First-principles data

Cs2MoCl4Br2 in I4/mmm
functional: r2SCANh
theoretical energy gap between occupied and unoccupied states: 1.111 eV
largest on-site spin moment: 1.528 Bohr magnetons

Ni2Ga2Al, (11-20) film, about 8 Å thick (on the ordered crystal's own axes), with In for the outermost Al
functional: r2SCAN
theoretical band-gap energy: 0.00 eV

Ba2CdAsBi(110) surface in Cmc21, 9.1 Å thick film
functional: PET-OMAD-S (machine-learned potential)
specific surface energy: 0.57 J m⁻²

cobalt monosilicide (CoSi) in Pnma, (100) surface, 5.3 Å thick film
functional: r2SCAN+rVV10
specific surface energy: 2.94 J m⁻²

In3GaAl2As6 in Cm, Ge substituting for In (site 2 of 3), 1 in 9
functional: r2SCAN
theoretical largest energy gap near the Fermi level: 0.664 eV
theoretical energy gap between occupied and unoccupied states: 0.000 eV

NaIrS2 in R-3m, neutral Na_Ir, 28-atom simulation cell
functional: r2SCAN
theoretical largest energy gap near the Fermi level: 1.503 eV
theoretical energy gap between occupied and unoccupied states: 0.000 eV

La2Y2Sn2O in I4/mmm, neutral Sn_Y, 35-atom supercell, referenced to the pure elements
functional: HSE06
remark: doubtful: it includes the strain energy of another functional's geometry
energy of formation: 2.13 eV

WTi3Mo2C6 in C2/m, neutral Va_C (next to 1 Mo, 3 Ti and 2 W), 36-atom supercell, referenced to the pure elements
functional: PET-MAD-S 1.6 (machine-learned potential)
energy of formation: -0.29 eV